{"compound": "free-standing (001) slab of monoclinic (P21/c) Hf₀.₅Zr₀.₅O₂ with 6 cation layers", "system": "Hf and Zr in alternate planes, 2×1 cell, bare", "method": "r2SCAN+rVV10", "remark": "not checked against measurements; the k-mesh can miss a band edge", "bulk-referenced EA on the higher-vacuum-level side of the slab [eV]": 3.95, "E_vac − E_CBM(bulk) at the face with the lower vacuum level [eV]": 3.47}
{"compound": "free-standing (001) slab of tetragonal (P42/nmc) ZrO₂ with 8 cation layers", "system": "indexed on a 3.6 × 3.6 × 5.2 Å cell, bare", "method": "one-shot HSE06 on r2SCAN+rVV10 orbitals and geometries", "remark": "not checked against measurements; the k-mesh can miss a band edge", "electron affinity measured from the bulk EC to the mean of the two surface vacuum levels [eV]": 3.07}
{"compound": "free-standing (112) slab of tetragonal (P42/nmc) HfO₂ with 8 cation layers", "system": "indexed on a 3.6 × 3.6 × 5.2 Å cell, with 1 × (O replaced by NH) on each face per 36 Å² cell", "method": "r2SCAN+rVV10", "remark": "not checked against measurements; it may have no barrier to the lower form; sensitive to the arrangement of H; only metastable; the k-mesh can miss a band edge", "electron affinity measured from the bulk EC to the mean of the two surface vacuum levels [eV]": 2.18}